Computed values

compound & symmetry & case & theory & result \\
\hline
ordered Sn₀.₁Ge₀.₃Si₀.₆ & Imm2, #44 & (100) in-plane biaxial strain of +1.5% & DFT-r2SCAN & maximum first-shell bond length around germanium 2.605 angstrom; strain perpendicular to the (100) plane -0.630 % \\
GeTe₂ & Fdd2, #43 & (001) in-plane biaxial strain of +1.5% & DFT-r2SCAN & maximum first-shell bond length around germanium 2.618 angstrom; strain perpendicular to the (001) plane -1.351 % \\
SnGe₈Pb₃ & Pmm2, #25 & at p = 1 GPa & DFT-PBEsol & maximum first-shell bond length around germanium 2.691 angstrom; relative change in volume ΔV/V_0 -1.917 % \\
Sn₂GePb₅ & Cmm2, #35 & (001) in-plane biaxial strain of +3% & DFT-r2SCAN & maximum first-shell bond length around germanium 2.812 angstrom; strain perpendicular to the (001) plane -3.659 % \\
post-perovskite MgGeO3 & Cmcm & - & DFT-r2SCAN & maximum first-shell bond length around germanium 1.908 angstrom \\
SnGe & C2/m & at 8 GPa & DFT-r2SCAN & maximum first-shell bond length around germanium 2.562 angstrom; relative change in volume ΔV/V_0 -10.70 % \\
GeSiO4 & Cmmm & +1% biaxial strain in the (001) plane & DFT-r2SCAN & maximum first-shell bond length around germanium 1.944 angstrom; strain perpendicular to the (001) plane -0.540 % \\
SnGe₃Se₃Te & Pm, #6 & (001) in-plane biaxial strain of -1.6% & r²SCAN+rVV10 & maximum first-shell bond length around germanium 2.763 angstrom; strain perpendicular to the (001) plane 0.752 % \\